Computed values

alpha-gallium nitride, defect pair of Be at the Ga position and Ca at the Ga position, total magnetization (μB): 1 for q = -1, 0 for q = -2 / r²SCAN (remark: the pair isn't bound at some charges; from an extrapolated curve; such barriers missed their lab check, and real ones can be far lower) / classical barrier for hole capture at charge state -2 (configuration-coordinate diagram): 0.24 eV
gallium antimonide-I, Ga antisite on the Sb site, total magnetization (μB): 0 for q = 0, 1 for q = -1 / HISS (remark: the spin is unsure; from an extrapolated curve; such barriers missed their lab check, and real ones can be far lower) / electron capture barrier Eb (classical, CCD, initial charge state q = 0): 0.03 eV / classical barrier for hole capture at charge state -1 (configuration-coordinate diagram): 0.01 eV
ordered Hf0.5Zr0.5O2 in Pc, oxygen–zirconium divacancy, at an O site coordinated by 2 Hf and 2 Zr (mean distance 2.19 Å), magnetic moment 0 μB in charge state +2 and 1 μB in charge state +1, metastable configuration in charge state +1 / HISS (remark: a lower electronic state was found; one vibration describes it poorly; from an extrapolated curve; such barriers missed their lab check, and real ones can be far lower) / electron capture barrier Eb (classical, CCD, initial charge state q = +2): 0.03 eV / Marcus-theory energy barrier to electron capture, initial charge +2: 0.01 eV
low quartz (silica), Ag at the Si position, total magnetization (μB): 2 for q = +1, 1 for q = 0 / HISS (remark: the same atoms are lower as another defect; such barriers missed their lab check, and real ones can be far lower) / classical barrier for hole capture at charge state 0 (configuration-coordinate diagram): 0.00 eV / Marcus barrier for valence-band hole capture by the 0 charge state: 0.00 eV
wurtzite AlN in P63mc, Al on N's site, net spin 1 μB at charge -1 and 0 μB at charge -2 / DD-r2SCAN (remark: such barriers missed their lab check, and real ones can be far lower) / electron capture barrier Eb (classical, CCD, initial charge state q = -1): 0.18 eV / Marcus-theory energy barrier to electron capture, initial charge -1: 0.16 eV
β-silicon nitride, defect pair of an O interstitial defect and an O interstitial defect, M_tot = 0 μ_B at q = 0, M_tot = 1 μ_B at q = -1, metastable state at q = -1 / HSE (remark: a lower electronic state was found; such barriers missed their lab check, and real ones can be far lower) / classical barrier for hole capture at charge state -1 (configuration-coordinate diagram): 0.22 eV / Marcus barrier for valence-band hole capture by the -1 charge state: 0.11 eV
diamond cubic silicon, defect pair of a Pt substitutional and an O interstitial defect, total magnetization (μB): 0 for q = 0, 1 for q = -1 / DD-r2SCAN (remark: such barriers missed their lab check, and real ones can be far lower) / electron capture barrier Eb (classical, CCD, initial charge state q = 0): 0.06 eV / Marcus-theory energy barrier to electron capture, initial charge 0: 0.05 eV / Marcus barrier for valence-band hole capture by the -1 charge state: 1.34 eV
2H-MoS2 in P63/mmc, interstitial H, net spin 0 μB at charge +1 and 1 μB at charge 0 / DD-r2SCAN (remark: one vibration describes it poorly; such barriers missed their lab check, and real ones can be far lower) / classical barrier for hole capture at charge state 0 (configuration-coordinate diagram): 0.12 eV
carbon in Fd-3m, Se substitutional, M_tot = 0 μ_B at q = 0, M_tot = 1 μ_B at q = -1, metastable state at q = 0 / HSE (remark: such barriers missed their lab check, and real ones can be far lower) / electron capture barrier Eb (classical, CCD, initial charge state q = 0): 0.02 eV / Marcus-theory energy barrier to electron capture, initial charge 0: 0.02 eV
monoclinic zirconia in P2_1/c, C interstitial defect, M_tot = 1 μ_B at q = +3, M_tot = 0 μ_B at q = +2, metastable state at q = +3 / r²SCAN (remark: one charge is never the lowest (negative U); the host also self-traps holes; such barriers missed their lab check, and real ones can be far lower) / classical barrier for hole capture at charge state +2 (configuration-coordinate diagram): 0.12 eV
InGaZnO4 in P2/m, Zn on Ga's site next to a vacancy of Ga, with its cations ordered, net spin 3 μB at charge +1 and 2 μB at charge 0, in a metastable form at charge +1 / DD-r2SCAN (remark: the same atoms are lower as another defect; from an extrapolated curve; such barriers missed their lab check, and real ones can be far lower) / electron capture barrier Eb (classical, CCD, initial charge state q = +1): 0.56 eV / Marcus-theory energy barrier to electron capture, initial charge +1: 0.77 eV / classical barrier for hole capture at charge state 0 (configuration-coordinate diagram): 0.00 eV / Marcus barrier for valence-band hole capture by the 0 charge state: 0.00 eV
CuAu-I ordered InGaAs2 in P-4m2, Ag on Ga's site, net spin 0 μB at charge 0 and 1 μB at charge -1 / DD-r2SCAN (remark: the spin is unsure; such barriers missed their lab check, and real ones can be far lower) / electron capture barrier Eb (classical, CCD, initial charge state q = 0): 0.76 eV / Marcus-theory energy barrier to electron capture, initial charge 0: 1.02 eV / classical barrier for hole capture at charge state -1 (configuration-coordinate diagram): 0.12 eV / Marcus barrier for valence-band hole capture by the -1 charge state: 0.09 eV
sphalerite-type cadmium telluride, Cd vacancy, total magnetization (μB): 1 for q = -1, 0 for q = -2 / HISS (remark: one charge is never the lowest (negative U); such barriers missed their lab check, and real ones can be far lower) / electron capture barrier Eb (classical, CCD, initial charge state q = -1): 0.45 eV
bixbyite indium oxide, Te at the O position, total magnetization (μB): 1 for q = +1, 0 for q = 0 / DD-r2SCAN (remark: one charge is never the lowest (negative U); the host also self-traps holes; from an extrapolated curve; such barriers missed their lab check, and real ones can be far lower) / classical barrier for hole capture at charge state 0 (configuration-coordinate diagram): 0.94 eV
α-alumina in R-3c, Nb at the Al position, total magnetization (μB): 1 for q = +1, 2 for q = 0 / HISS (remark: such barriers missed their lab check, and real ones can be far lower) / electron capture barrier Eb (classical, CCD, initial charge state q = +1): 1.73 eV / Marcus-theory energy barrier to electron capture, initial charge +1: 1.75 eV
monoclinic hafnium oxide, defect pair of W at the Hf position and a Hf vacancy, total magnetization (μB): 0 for q = 0, 1 for q = -1 / DD-r2SCAN (remark: one charge is never the lowest (negative U); the carrier changes its orbital on the way; one vibration describes it poorly; the host also self-traps holes; such barriers missed their lab check, and real ones can be far lower) / classical barrier for hole capture at charge state -1 (configuration-coordinate diagram): 0.55 eV